Compound; Space group; Functional; Average effective mass of holes [mₑ]
CdF5InOZn; Pc; r²SCAN+rVV10, averaged at 300 K; 14.42
Pd3PtSe6Tl2; R-3m; r²SCAN, without spin-orbit coupling, averaged at 300 K, over all directions; 0.96
cesium strontium iodide; Cmcm; r²SCAN, averaged at 300 K, over all directions; 2.80
phosphoryl nitride; P2_12_12_1; r²SCAN, averaged at 300 K, over all directions; 3.75
InScSe2; R-3m; r²SCAN+rVV10, without spin-orbit coupling, averaged at 300 K, over all directions; 0.21
Be2Ni3O8; R-3m; r²SCAN+U+rVV10, without spin-orbit coupling, averaged at 300 K, over all directions; 5.86
Se2S; P21/c; r²SCAN, without spin-orbit coupling, averaged at 300 K, over all directions; 1.41
O8SnTe3; Ia-3; r²SCAN, averaged at 300 K, over all directions; 13.07